Within DFT-r2SCAN, barium copper chromium selenide (BaCuCrSe3) in P21/m, no. 11 is found to have a bulk over shear modulus of 1.80, a longitudinal sound speed of 3.95 km/s, a transverse sound speed of 2.24 km/s, a mean sound speed of 2.49 km/s, a Debye temperature of 259 K and a minimum lattice thermal conductivity of 0.57 W/(m K). Within DFT-r2SCAN, calcium magnesium zinc fluoride (CaMg2ZnF8) in Cmmm, no. 65 is found to have a bulk over shear modulus of 2.46, a longitudinal sound speed of 6.57 km/s, a transverse sound speed of 3.37 km/s, a mean sound speed of 3.78 km/s, a Debye temperature of 489 K and a minimum lattice thermal conductivity of 1.4 W/(m K).